{"formula": "In3PdMg3Ge2", "sg": "P-62m", "xc": "r2SCAN", "hyperbolic bandwidth [eV]": 0.00, "interband ε_2 averaged over 800–2500 nm": 35}
{"formula": "NaCuTiS3", "sg": "Pnma", "xc": "r2SCAN shifted to the HSE06 gap", "n_a(589 nm)": 2.95, "refractive index n along [010] at λ = 589 nm": 3.44, "refractive index along the c axis at 589 nm": 4.49}
{"formula": "Pd2IrTa", "sg": "Amm2", "xc": "r2SCAN", "C_abs/V of a small sphere in water (400–700 nm) [μm²/μm³]": 7.3, "C_abs/V of a small sphere in water (700–1350 nm) [μm²/μm³]": 2.7}
{"formula": "In2Ba6O", "sg": "P21/c", "xc": "r2SCAN", "total magnetic moment per atom [Bohr magnetons per atom]": 0.1}
{"formula": "Ti3NbPd2", "sg": "P4/mmm", "xc": "r2SCAN", "interband contribution to ε_2 at 3 eV": 15, "interband contribution to ε_2 at 5 eV": 10}
{"formula": "Re2RuBa4O12", "sg": "R-3m", "xc": "r2SCAN", "electron effective mass m* [m_0]": 1.90}
{"formula": "Ga2CuCoLa", "sg": "P4/nmm", "xc": "r2SCAN", "total magnetic moment per atom [Bohr magnetons per atom]": 0.0}
{"formula": "Li2O2", "sg": "R3m", "expt.": "Li2O2 (P63/mmc): density = 2.3 g/cm³", "xc": "r2SCAN", "E_hull [meV per atom]": 74, "cohesion energy [eV atom⁻¹]": 3.66, "density [g/cm^3]": 2.35}
{"formula": "C10H15N3O2", "sg": "P2/c", "xc": "r2SCAN+rVV10 shifted to the HSE06 gap", "589 nm refractive index along an indicatrix axis inclined at 48° to a": 1.54, "refractive index n along [010] at λ = 589 nm": 2.03, "principal index of refraction at λ = 589 nm with vibration direction 34° from c": 2.40}
{"formula": "C12H10CoN6O6", "sg": "P21/c", "xc": "r2SCAN+rVV10", "nearest-neighbour O–H distance [Å]": 0.97, "nearest-neighbour C–H distance [Å]": 1.08, "nearest-neighbour C–O distance [Å]": 1.25, "nearest-neighbour C–N distance [Å]": 1.32, "closest C–C contact distance [Å]": 1.39, "nearest-neighbour Co–O distance [Å]": 2.06}
{"formula": "HgCa2Cl6", "sg": "C2/m", "xc": "r2SCAN+rVV10", "mean atoms-in-molecules (AIM) charge on Ca [e]": 1.60, "mean atoms-in-molecules (AIM) charge on Hg [e]": 0.95, "mean atoms-in-molecules (AIM) charge on Cl [e]": -0.69}
{"formula": "Sc2InSn3", "sg": "I41/amd", "xc": "r2SCAN", "atomic volume [A^3/atom]": 23}
{"formula": "InNi12Cr3", "sg": "P4/mmm", "xc": "r2SCAN", "mean Bader basin volume V_Bader of Cr [Å3]": 9.8, "mean Bader basin volume V_Bader of Ni [Å3]": 11.6, "mean Bader basin volume V_Bader of In [Å3]": 13.8}
{"formula": "AgSbO3", "sg": "Fd-3m", "xc": "r2SCAN", "mean atoms-in-molecules (AIM) charge on Ag [e]": 0.69, "mean atoms-in-molecules (AIM) charge on Sb [e]": 3.13, "mean atoms-in-molecules (AIM) charge on O [e]": -1.28}
{"formula": "RhGeRuO6", "sg": "P42nm", "xc": "r2SCAN", "Rh 4d PDOS at E_F (states/eV/Rh atom)": 0.53, "Ge 4s PDOS at E_F (states/eV/Ge atom)": 0.002, "Ge 4p PDOS at E_F (states/eV/Ge atom)": 0.011, "Ru 4d PDOS at E_F (states/eV/Ru atom)": 0.33, "O 2p PDOS at E_F (states/eV/O atom)": 0.12}
{"formula": "V17Mn3Si12", "sg": "Amm2", "xc": "r2SCAN", "ρλ along the worst axis [×10⁻¹⁶ Ω m²]": 32.8, "spin polarization of the current [%]": -10}